Computed values

* monoclinic Ca₄PbS₅ (space group C2/m): r²SCAN distance between the nearest calcium and sulfur atoms 2.83 Å, distance between the nearest lead and sulfur atoms 2.95 Å
* monoclinic RbNaAgBi (space group P2₁/m): r²SCAN+rVV10 abs(CQ) for Bi 239 MHz, highest-frequency Bi NQR line 37.8 MHz
* monoclinic FeNF₂ (space group C2/m): r²SCAN+U+rVV10 shifted to the HSE06 gap refractive index extrapolated to infinite wavelength 1.44, high-frequency dielectric constant ε∞ 2.07, refractive index at a wavelength of 589 nm 1.45, zero-frequency electronic birefringence Δn(0) 0.110, Δn at 589 nm 0.114, constringence 61
* tetragonal BaNi₂SbAs (space group I4mm): r²SCAN absorption cross section per unit volume of a small sphere in water from 400 to 700 nm 23 μm²/μm³, absorption cross section per unit volume of a small sphere in water from 700 to 1350 nm 12 μm²/μm³
* monoclinic CrPaS₄ (space group C2/c): r²SCAN effective valence band density of states (300 K) 7.9e+19 cm⁻³, VB1–VB2 splitting in the spin channel of the VBM 0.05 eV, magnitude of the VBM offset between spin channels 0.33 eV
* La2Mn3Cu9As7 (space group P-6): r²SCAN absorption cross section per unit volume of a small sphere in water from 400 to 700 nm 12 μm²/μm³, absorption cross section per unit volume of a small sphere in water from 700 to 1350 nm 2.7 μm²/μm³
* tetragonal V₂CrRu (space group P4/mmm): r²SCAN magnetic polarization J 0.007 T, spin polarisation P(EF) 58 %
* triclinic C₁₄H₂₄N₆O₁₂S₂Zn (space group P1̄): r²SCAN+rVV10 VB1–VB2 splitting 0.01 eV
* trigonal Ti₄Ge₂CN (space group P3̄m1): r²SCAN mean Bader charge on titanium atoms 1.51 e, mean Bader charge on germanium atoms -1.06 e, mean Bader charge on carbon atoms -2.03 e, mean Bader charge on nitrogen atoms -1.91 e
* tetragonal ScGeTaO₆ (space group P4₂nm): r²SCAN enthalpy of formation -2.87 eV per atom
* tetragonal RbLiHgSe₂ (space group I4̄m2): r²SCAN+rVV10 abs(CQ) for Li 0.038 MHz, highest-frequency Li NQR line 0.019 MHz, zz component of the Se electric-field-gradient tensor in its principal axis system -20.7 ×10²¹ V/m², EFG asymmetry parameter η at the Se site 0.65
* monoclinic MgSn₂Se₄ (space group C2): r²SCAN+rVV10 shear elastic modulus 8.4 GPa, Young's modulus (Y) 22.2 GPa, Poisson ratio (ν) 0.33, D_calc 4.66 g/cm³, bulk modulus 17.7 GPa, AU 5.6
* rhombohedral Bi₈Se₉ (space group R3̄m): r²SCAN+rVV10 mean Bader charge on bismuth atoms 0.84 e, mean Bader charge on selenium atoms -0.75 e
* MnBPO4(OH)2 (space group P3121): r²SCAN+U zz component of the B electric-field-gradient tensor in its principal axis system -0.35 ×10²¹ V/m², EFG asymmetry parameter η at the B site 0.83, abs(CQ) for B 0.346 MHz, highest-frequency B NQR line 0.192 MHz, zz component of the P electric-field-gradient tensor in its principal axis system -2.13 ×10²¹ V/m², EFG asymmetry parameter η at the P site 0.58
* Y5Co2Sn (space group I4/mcm): r²SCAN density of electronic states at εF 0.46 per eV per atom
* orthorhombic CuAu₅In₂ (space group Pbam): r²SCAN average volume of copper atoms by Bader partitioning 11.8 Å³, average volume of gold atoms by Bader partitioning 20.0 Å³, average volume of indium atoms by Bader partitioning 15.5 Å³